First-principles data

MS-PBEl gives a (311) film of YbAl3 (ytterbium trialuminide) (thickness: approx. 8 Å) an electron work function of 3.4 eV.

DFT-PBEsol gives the (110) Au5 In1 Y4 surface (P4/mmm, tetragonal) (5.0 Å thick film) an electron work function of 3.5 eV.

r2SCAN+rVV10 gives the (110) Cu4 Mn1 Sc5 surface (P4/mmm, tetragonal) (6.7 Å thick film) an electron work function of 3.6 eV.

DFT-HSE06 predicts that the (11-20) AlB2-type BaGa2 surface (P6/mmm, hexagonal) (17.5 Å thick film) has an electron work function of 3.1 eV.

DFT-PBEsol predicts that the (100) Al4 Ti2 Y1 surface (I4/mmm, tetragonal) (10.3 Å thick film) has an electron work function of 4.4 eV.

WC predicts that the (10-10) Ru1 Sb2 Y6 surface (P-62m, hexagonal) (21.1 Å thick film) has an electron work function of 2.4 eV.

DFT-r2SCAN gives the (10-10) Bi1 Sn3 Te4 surface (R-3m, rhombohedral) (4.0 Å thick film) (remark: doubtful: the cells may differ in a second way, such as a distortion that only some of them made, so their differences needn't come from the stated change) an electron work function of 4.9 eV.

DFT-HSE06 predicts that the (100) Pd2 S1 Se2 Te1 surface (P2_1, monoclinic) (18.3 Å thick film) (remark: doubtful: this k-mesh is coarse for a metal) has an electron work function of 4.3 eV.

DFT-r2SCAN gives a (100) film of CaAgCuSi2 (about 8 Å thick, with Pd for the outermost Ag) an electron work function of 4.1 eV.

DFT-PBEsol predicts that the (11-20) surface of CaPdAgZn (R3m) (4.4 Å film) (remark: doubtful) has an electron work function of 4.0 eV.

DFT-HSE06 predicts that the (110) La2 Pd1 Ru1 surface (Fm-3m, cubic) (5.0 Å thick film) has an electron work function of 2.6 eV.

DFT-HSE06 gives a tellurium-on-selenium substitution (TeSe) (2-fold site) in a sheet of S2 Se2 Sn1 W1 (with 8.33% tellurium) (remark: doubtful) an electron work function of 5.9 eV.